- bare bixbyite In2O3(111), O atom (bonded to Mo) of intact adsorbed MoO2Cl2, coverage 0.56 per nm²: r2SCAN ΔSCF on r2SCAN+rVV10 geometries (remark: not checked against measurements; at best metastable, as a reacted form is lower) initial-state term of ΔE_B(O 1s) relative to O attached to Mo in MoO2Cl2 gas -0.24 eV
- clean GaN(10-10) slab, O atom (in O4Ru; bonded to Ru, and to Ga of the surface) of reacted RuO4 (split into O3Ru (on Ga and N) and O (on Ga)), θ = 1.01 nm⁻²: r2SCAN ΔSCF on r2SCAN+rVV10 geometries (remark: not checked against measurements; other products may be lower) initial-state term of ΔE_B(O 1s) relative to O attached to Ru in RuO4 gas -1.47 eV
- α-cristobalite SiO2(101) with OSiMe3 and OH coverages of 2.4 and 2.4 nm⁻², O atom (in a molecule with no bond to the surface; bonded to H and O; donating an H bond to O; one of 2 alike) of intact adsorbed H2O2, θ = 0.61 nm⁻²: r2SCAN ΔSCF on r2SCAN+rVV10 geometries (remark: not checked against measurements; one of several forms of this termination; at best metastable, as a reacted form is lower) ΔE_IS(O 1s) relative to O bonded to H and O in gaseous H2O2 -0.76 eV
- aminated monoclinic HfO2(001) slab with 3.8 NH2 and 3.8 OH per nm², both in bridge sites, O atom (bonded to C, and to Hf of the surface; accepting an H bond from N) of intact adsorbed HCOOH, θ = 0.95 nm⁻²: r2SCAN ΔSCF on r2SCAN+rVV10 geometries (remark: its lab check passed, but had no case like this; the surface is metastable, as it has a lower form; at best metastable, as a reacted form is lower) initial-state contribution to the substrate-referenced oxygen 1s binding-energy shift 1.68 eV
- hydroxylated α-Al2O3(0001) (15.3 bridging OH/nm²), O atom (in C4H10AlO4; bonded to H and O; accepting an H bond from O, donating an H bond to O) of the adsorbed product of the step O-AlMe(OiPr)* + O3 → O-AlMe(OCMe2-OOOH)* (earlier: AlMe2(OiPr) monomer binds at O-H and loses Me as CH4), θ = 0.73 nm⁻²: r2SCAN ΔSCF on r2SCAN+rVV10 geometries (remark: its lab check passed, but had no case like this; the product may have lower forms) initial-state contribution to the substrate-referenced oxygen 1s binding-energy shift 2.86 eV
- hydroxylated hexagonal La2O3(0001), with 10.0 OH per nm², surface O atom (bonded to 3 La, and to Zr of the adsorbate; 0.3 Å below the adsorbate-free surface's top heavy atom) beside the adsorbed product of the step O-Zr(NEtMe)3* + H2O → O-Zr(NEtMe)2(OH)* + HNEtMe (earlier: Zr(NEtMe)4 binds at O-H and loses NEtMe as HNEtMe), coverage 0.83 per nm²: r2SCAN ΔSCF on r2SCAN+rVV10 geometries (remark: its lab check passed, but had no case like this; one of several forms of this termination; the surface is metastable, as it has a lower form; the substrate's O line converged slowly; the product may have lower forms) initial-state contribution to the substrate-referenced oxygen 1s binding-energy shift 0.84 eV
- amorphous Si3N4 with 4.3 NH2 and 4.3 NH per nm², O atom (in a molecule with no bond to the surface; bonded to H and C; donating an H bond to O) of intact adsorbed hexafluoroacetylacetone (enol), coverage 0.86 per nm²: r2SCAN ΔSCF on r2SCAN+rVV10 geometries (remark: not checked against measurements; one small patch, and a learned potential made the glass; the surface is metastable, as it has a lower form; at best metastable, as a reacted form is lower) initial-state part of the O 1s shift (relative to O bonded to H and C in gaseous Hhfac) -0.48 eV
- clean In0.5Ga0.5As(110) slab, O atom (in O2; bonded to O, and to Ga of the surface) of reacted O3 (split into O2 (on As and Ga) and O (on As and Ga)), θ = 0.69 nm⁻²: r2SCAN ΔSCF on r2SCAN+rVV10 geometries (remark: not checked against measurements; the alloy is an ordered stand-in; other products may be lower) initial-state part of the O 1s shift (relative to O bonded to 2 O in gaseous O3) -6.84 eV
- fluorinated wurtzite ZnO(10-10), with 11.9 F per nm², surface O atom (bonded to Zn, and to Mo of the adsorbate; 0.9 Å above the adsorbate-free surface's top heavy atom) beside intact adsorbed MoF6, coverage 0.75 per nm²: r2SCAN ΔSCF on r2SCAN+rVV10 geometries (remark: its lab check passed, but had no case like this; the surface is metastable, as it has a lower form; partly dissociated, with a bond stretched by over 18%; at best metastable, as a reacted form is lower; a bond of the surface opens) initial-state contribution to the substrate-referenced oxygen 1s binding-energy shift 1.19 eV